interstitial Cu at the Σ5 (310)[001] symmetric tilt grain boundary in diamond-cubic Si (most stable interstitial site, charge +1, one solute atom per 0.94 nm²) was studied in r2SCAN (remark: not checked against measurements; no finite-size charge correction), where its solute binding energy relative to an interstitial site in bulk Si, negative if bound equals -0.39 eV.